DFT results

## HfZrMoN3 (P63mc), point defect C(N) (next to 3 Hf and 3 Mo), 1 out of 24
DFT-HSE06 results
energy of substitution: 0.33 eV

## orthorhombic MgGeN2 (Pna21), Ir substituting for Ge, 1 in 8
mBEEF results
net μ_spin per cell: 1 μB
largest atomic spin magnetic moment: 0.442 μB